Compound  Symmetry  Functional  Remark  Result
PbS(110) [Fm3̄m] covered by CaTiO₃(100) [Pnma]  -  r²SCAN+rVV10  -  work of separation 0.519 J/m²; shortest distance across 2.57 Å; interface dipole -0.0469 eV
junction between InGaAs (In content 81.25%) and In₀.₆₈₇₅Al₀.₂₅Ga₀.₀₆₂₅As₀.₉₃₇₅P₀.₀₆₂₅ (substrate: InP(001))  -  HSE06 + SOC  -  electron barrier from the first layer into the second 0.347 eV; hole barrier from the first layer into the second 0.203 eV; theoretical first layer's gap 0.421 eV; theoretical second layer's gap 0.972 eV
Cr(100) [Im3̄m]/SrZrO₃(100) [Pm3̄m]  -  r²SCAN+rVV10 with HSE06 band edges  this method failed a lab check: a barrier's change between two metals on one substrate  electron barrier 0.720 eV; hole barrier 4.13 eV
cubic BaTaO₃  Pm3̄m  r2SCAN  -  shear modulus 101 GPa; Young's modulus 258 GPa
CuInSe₂(101) [I4̄2d] covered by Sb₂TeSe₂(0001) [R3m]  -  r²SCAN+rVV10  -  work of separation 0.241 J/m²; shortest distance across 2.64 Å
Fm-3m CaO(100) on I-42d CuGaTe2(110)  -  r²SCAN+rVV10  -  work of separation 0.427 J/m²; shortest distance across 1.86 Å; interface dipole -1.44 eV
junction between Zn₀.₅₆₂₅Mg₀.₄₃₇₅S₀.₆₈₇₅Se₀.₃₁₂₅ and Ge (substrate: Ge(110))  -  HSE06 + SOC  -  hole barrier from the first layer into the second -2.32 eV; theoretical first layer's gap 3.18 eV; theoretical second layer's gap 0.716 eV
AuLu on an a-Al₂O₃ substrate  -  r2SCAN  a learned potential made the glass; this method failed a lab check: effective work function on HfO₂  effective work function 3.42 eV
P42/nmc Zn3P2(101) on P63/mmc YSF(0001)  -  r²SCAN+rVV10 with HSE06 band edges  -  valence offset (film less substrate) 2.13 eV; conduction offset (film less substrate) -0.236 eV
tetragonal V₄C  I4₁/amd  r²SCAN+rVV10  -  work of adhesion to Mg(0001) by r2SCAN+rVV10 2.86 J/m²; wetting ratio with Mg(0001) by r2SCAN+rVV10 2.018
PtSi(101) [Pnma] covered by ZrRh₃(110) [Pm3̄m]  -  r²SCAN+rVV10  -  work of separation 4.26 J/m²; shortest distance across 2.22 Å; contact potential -0.607 eV
Ba₂ZnBi₂(010) [Ibam] covered by MgS(100) [Fm3̄m]  -  r²SCAN+rVV10  -  work of separation 0.464 J/m²; shortest distance across 3.09 Å; interface dipole 0.659 eV
P4/nmm CaHBr(001) on Fd-3m Ge(110), fit 2  -  r²SCAN+rVV10  -  work of separation 0.215 J/m²; shortest distance across 3.63 Å; interface dipole -0.0660 eV
PbS(100) [Fm3̄m] covered by Na₂O(110) [Fm3̄m]  -  r²SCAN+rVV10  -  work of separation 0.754 J/m²; shortest distance across 2.24 Å; interface dipole -1.60 eV
BaAl₂O₄(0001) [P6₃22]/KCl(100) [Fm3̄m] interface  -  r²SCAN+rVV10 with HSE06 band edges  -  valence offset (film less substrate) 0.759 eV; conduction offset (film less substrate) -0.200 eV
InSb(110) [F4̄3m]/ZnF₂(100) [P4₂/mnm] interface  -  r²SCAN+rVV10 with HSE06 band edges  -  valence offset (film less substrate) 4.98 eV; conduction offset (film less substrate) -1.08 eV